DFT results

Compound  Symmetry  Case  Functional  Lowest optical phonon at the zone centre (negative if imaginary) [cm⁻¹]
Ba2SeS  P4/mmm, tetragonal  +2.4% equibiaxial strain in (001)  PBEsol  54.94
cubic perovskite CaTiO3  -  at 6 GPa  PBEsol  -120.1